Calculated properties

r2SCAN run on Sr2CaI6 (P-62m) (remark: doubtful: the cell and its end members may not have kept one structure) finished: mixing enthalpy with respect to P-62m SrI2 and P-62m CaI2 = -8.045 meV/atom